Computed values

DFT-PBE predicts that FePCl [Pmn2₁] (remark: doubtful) has a hole conductivity effective mass (directional harmonic mean) of 2.433 m₀.
DFT-PBE gives a 2D slab of arsenic a length of lattice vector a of 3.715 Å, a lattice constant b of 4.642 Å and a separation of the outermost nuclei along the surface normal of 2.407 Å.
DFT-r2SCAN gives SiGe [Iba2] a ΔHf of 0.2 eV atom⁻¹.
BLYP predicts that a (100) slab of zirconia (approx. thickness 9 Å, Sn instead of the outermost Zr) has an EA of 5.1 eV.
DFT-PBE predicts that LaGaO3 [Imma] has a ΔHf of -2.7 eV atom⁻¹.
DFT-PBEsol gives the (100) face of intermetallic ZrTiSn₂ [Pmn2₁] (slab thickness = 4.2 Å) a mean nearest-neighbour (NN) spacing of 2.807 Å, a slab thickness d between the centres of the outermost atoms of 2.882 Å and a shortest nearest-neighbor distance of 2.749 Å.
DFT-PBE predicts that a neutral Au antisite on the S site in gold(I) sulfide [Pn3̄m] (periodic cell with 24 atoms) has an average outward movement of the atoms coordinating the defect site of 0.252 Å and a max. displacement of host atoms of 0.252 Å.
DFT (LDA) gives In₃Ga₂P₄As [Imm2] a me* of 0.05 m₀.